## orthorhombic Sc6NiZn5 (Cmmm)
DFT-r2SCAN results
Sc–Ni nearest-neighbor distance: 2.78 angstrom
Sc–Zn nearest-neighbor distance: 2.82 angstrom

## C11H20AuClN4O (P-1)
r2SCAN+rVV10 results
H–O nearest-neighbor distance: 0.99 angstrom
H–C nearest-neighbor distance: 1.08 angstrom
N–C nearest-neighbor distance: 1.35 angstrom
Au–C nearest-neighbor distance: 2.02 angstrom
H–Cl nearest-neighbor distance: 2.04 angstrom

## Mg2Ag3 (I4/mmm)
DFT-r2SCAN results
Mg–Ag nearest-neighbor distance: 2.83 angstrom

## KPbDyBr6 (P-31c)
r2SCAN+rVV10 results
Dy–Br nearest-neighbor distance: 2.79 angstrom
Pb–Br nearest-neighbor distance: 3.02 angstrom
K–Br nearest-neighbor distance: 3.24 angstrom

## orthorhombic FrAuThTe3 (Cmcm)
r2SCAN+rVV10 results
Au–Te nearest-neighbor distance: 2.77 angstrom
Th–Te nearest-neighbor distance: 3.11 angstrom
Fr–Te nearest-neighbor distance: 3.85 angstrom

## La5Y5Sc2 (C2/m)
DFT-r2SCAN results
La–Y nearest-neighbor distance: 3.50 angstrom
Y–Sc nearest-neighbor distance: 3.50 angstrom
minimum La–La interatomic distance: 3.54 angstrom

## monoclinic Tl3LaAc2Te6 (C2/m)
r2SCAN+rVV10 results
La–Te nearest-neighbor distance: 3.24 angstrom
Ac–Te nearest-neighbor distance: 3.32 angstrom
Tl–Te nearest-neighbor distance: 3.47 angstrom

## Sc2HfZn3 (P4/mmm)
DFT-r2SCAN results
Hf–Zn nearest-neighbor distance: 2.85 angstrom
Sc–Zn nearest-neighbor distance: 2.88 angstrom

## monoclinic Rb6Br2Cl3F (C2/m)
r2SCAN+rVV10 results
Rb–F nearest-neighbor distance: 2.98 angstrom
Rb–Cl nearest-neighbor distance: 3.20 angstrom
Rb–Br nearest-neighbor distance: 3.30 angstrom

## beta-germanium tetrabromide
r2SCAN+rVV10 results
Ge–Br nearest-neighbor distance: 2.28 angstrom

## CsAu3Si (C2/m)
DFT-r2SCAN results
Au–Si nearest-neighbor distance: 2.40 angstrom
Cs–Au nearest-neighbor distance: 3.58 angstrom

## C4H10CuIN2 (C2/m)
r2SCAN+rVV10 results
N–H nearest-neighbor distance: 1.02 angstrom
H–C nearest-neighbor distance: 1.09 angstrom
N–Cu nearest-neighbor distance: 2.10 angstrom
Cu–I nearest-neighbor distance: 2.63 angstrom